Simulation summary

According to r²SCAN+rVV10, amorphous Sn15Se85 (remark: a learned potential made the glass) has a harmonic heat capacity at 100 K of 0.215 J g⁻¹ K⁻¹, a harmonic heat capacity at 150 K of 0.250 J g⁻¹ K⁻¹, a harmonic heat capacity at 200 K of 0.267 J g⁻¹ K⁻¹, a harmonic heat capacity at 250 K of 0.276 J g⁻¹ K⁻¹, a harmonic heat capacity at 300 K of 0.281 J g⁻¹ K⁻¹ and a harmonic heat capacity at 400 K of 0.286 J g⁻¹ K⁻¹.

According to r²SCAN+rVV10, glassy Nb$_{20.9}$Ti$_{6.2}$Pb$_{4.1}$O$_{68.8}$ (remark: a learned potential made the glass) has a harmonic heat capacity at 500 K of 0.528 J g⁻¹ K⁻¹ and a harmonic heat capacity at 600 K of 0.546 J g⁻¹ K⁻¹.

According to r2SCAN, amorphous Fe76B12Co12 (remark: a learned potential made the glass) has a harmonic heat capacity at 500 K of 0.469 J g⁻¹ K⁻¹ and a harmonic heat capacity at 600 K of 0.475 J g⁻¹ K⁻¹.

According to r²SCAN+rVV10, glassy Si$_{31.7}$Al$_{4.7}$O$_{49.6}$N$_{14}$ (remark: a learned potential made the glass) has a harmonic heat capacity at 500 K of 0.971 J g⁻¹ K⁻¹ and a harmonic heat capacity at 600 K of 1.04 J g⁻¹ K⁻¹.